[r2SCAN] La2Cu3Au [Fmmm]: calculated Eg^SOC = 0.00 eV
[r2SCAN] TaMo2 [P-3m1]: calculated Eg^SOC = 0.00 eV
[r²SCAN+rVV10] LaZrSb2 [R-3m]: calculated Eg^SOC = 0.00 eV
[HSE06] Na4Sc3AlO8 [R-3m]: calculated Eg^SOC = 5.58 eV
[r2SCAN] Mn2AgAu9 [P4/mmm]: calculated Eg^SOC = 0.00 eV
[r2SCAN] Sr2PtGa4Sn2 [I4/mmm]: calculated Eg^SOC = 0.00 eV
[r2SCAN] Sc3Pt2In3 [P-62m]: calculated Eg^SOC = 0.00 eV
[r2SCAN] HoIrSn [P-62m] (remark: 4f levels left out): calculated Eg^SOC = 0.00 eV